formula  case  theory  remark  binding energy of F relative to a free F atom (positive if bound), Fermi level at midgap of amorphous InGaZnO4 [eV]
Al on Ga's site with added F near the interface of amorphous SiO2 on amorphous InGaZnO4 (model 2)  6.4 Å into the amorphous InGaZnO4 from interface 1  HISS  one site in one model; includes a wider rearrangement of the stack; its depth differs with its charge; not checked against measurements  2.41